Computed values

Rb2WF4Cl2 (C2/m), (010) surface, 9.2 Å film; HSE06 (remark: doubtful: this k-mesh is coarse for a metal); CBM depth below vacuum: 3.21 eV
La2OSe2 (Ibam), S substituting for Se, 1 in 12; PBEsol; lattice constant a: 6.458 Å; cell parameter along the b axis: 12.06 Å; c-axis length: 5.998 Å; average distance from the dopant site to its 7 nearest neighbors: 3.071 Å; per-atom volume change ΔV/V_0: -0.638 %
YTiIr2Al (I-4m2); MACE-MPA-0 (machine-learned potential); E_f: -0.89 eV atom⁻¹
pyrochlore lutetium titanate; PBEsol (remark: doubtful: two programs disagree under PBEsol); k at 193 nm: 1.157
CuBS2 (I-42d), Ni substituting for B, 1 in 10; LDA (remark: doubtful: it includes the strain energy of another functional's geometry); energy of substitution: 1.18 eV
antifluorite lithium sulfide (Fm-3m), H_i[0], 48-site supercell, μ_S at the S-rich limit; LDA (remark: doubtful: it includes the strain energy of another functional's geometry); formation energy: 1.83 eV
Ca5Bi3O (Fmmm), As_Bi (9-fold site), substitution level 1/12; HSE12s; density of states within about 0.4 eV of the Fermi energy: 0.196 states/eV per atom
ordered Si0.5Ge0.5 (Pmmn), Bi_Si, substitution level 1/16; r2SCAN; energy of substitution: 1.58 eV